Calculated properties

thermal ALD of ZrSi2 on Si-terminated ZrSi2(021) (axes c < a < b) from ZrCpCl3, then Si2Cl6, then H2, doses: 10 Pa for 2 s then 100 Pa for 10 s then 100 Pa for 10 s, with 5 s purges / a mean-field microkinetic model on r2SCAN+rVV10//rev-vdW-DF2 (worse than guessing on published processes) (remark: this model missed its lab check; the model has no sink for the precursor's carbon, so any that stays limits growth; no growth of ZrSi2, with solid SiC favoured; that may be false, as this functional puts deposition too far uphill) / net Si GPC at 100 °C 0.00 atoms/nm² / net Zr GPC at 100 °C 0.00 atoms/nm² / net Si GPC at 400 °C 0.00 atoms/nm² / net Zr GPC at 400 °C 0.011 atoms/nm²
thermal ALD of TiSi2 on Si/Ti-terminated C54-TiSi2(131) (axes a < b < c) from Ti(N(CH3)2)2Cl2, then Si2Cl6, then H2, doses: 10 Pa for 2 s then 100 Pa for 10 s then 100 Pa for 10 s, with 5 s purges / a mean-field microkinetic model on rev-vdW-DF2 (worse than guessing on published processes) (remark: this model missed its lab check; growth from the precursor alone may be false; the model has no sink for the precursor's carbon, so any that stays limits growth; saturation is unsure, as dense layers rebuild the surface; no growth of TiSi2, with solid Si3N4 favoured; that may be false, as this functional puts deposition too far uphill) / net Si GPC at 300 °C 0.027 atoms/nm² / net Ti GPC at 300 °C 0.013 atoms/nm²
thermal ALD of Ti5Si3 on Si/Ti-terminated Ti5Si3(0001) from TiCpCl3, then SiH2Cl2, doses: 10 Pa for 2 s then 100 Pa for 10 s, with 5 s purges / a mean-field microkinetic model on r2SCAN+rVV10//rev-vdW-DF2 (worse than guessing on published processes) (remark: this model missed its lab check; the model has no sink for the precursor's carbon, so any that stays limits growth; some by-products' volatility is assumed; no growth of Ti5Si3, with solid TiCl3 favoured; that may be false, as this functional puts deposition too far uphill) / net Si GPC at 100 °C 0.00 atoms/nm² / net Ti GPC at 100 °C 0.00 atoms/nm² / net Si GPC at 200 °C -0.010 atoms/nm² / net Ti GPC at 200 °C -0.017 atoms/nm²